First-principles data

According to r²SCAN, La3Ni8Au (R3m) has an average Bader charge of La of 1.24 e, an average Bader charge of Ni of -0.38 e and an average Bader charge of Au of -0.69 e. At the r2SCAN+rVV10 level, MgCdTeSe (Cc) shows a 4d-projected electron count per Cd site in the occupied bands of 10, an occupied Cd 4d band center relative to the valence band maximum of -7.85 eV, a 5s-projected electron count per Te site in the occupied bands of 1.9, an occupied Te 5s band center relative to the valence band maximum of -10.27 eV, a 5p-projected electron count per Te site in the occupied bands of 5.2 and an occupied Te 5p band center relative to the valence band maximum of -1.49 eV. According to r2SCAN+rVV10 shifted to the HSE06 gap, C₁₄H₁₅FeNO₂ (P2₁) has an index of refraction at 589 nm along a principal axis tilted 17° from a of 1.72, a refractive index along the b axis at 589 nm of 1.78 and an index of refraction at 589 nm for light polarized 18° from the c-axis of 1.83. At the r2SCAN+rVV10 level, RbTl₃Br₈ (C2/m) shows a hole effective mass along a direction 3° from [101] of 0.80 m0, a m*_h,b of 5.3 m0 and a hole effective mass along a direction 6° from [101̄] of 6.4 m0. According to r²SCAN, LaYRu₂Si₄ (Pm) has a volume of 18 Å³ per atom. According to r²SCAN, Sc₂Fe₃Rh (P6₃/mmc) has an average Bader charge of Sc of 1.48 e, an average Bader charge of Fe of -0.45 e and an average Bader charge of Rh of -1.60 e. At the r²SCAN level, Sr₂Ca₃Ga₄ (P2₁/c) shows a N_4d(E_F) of Sr in states/(eV·Sr atom) of 0.62, a N_3d(E_F) of Ca in states/(eV·Ca atom) of 0.43, a N_4s(E_F) of Ga in states/(eV·Ga atom) of 0.010 and a N_4p(E_F) of Ga in states/(eV·Ga atom) of 0.81. According to r²SCAN, La₂RuRhB₂N₂ (P4̄m2) has a computed energy gap of 0.0 eV.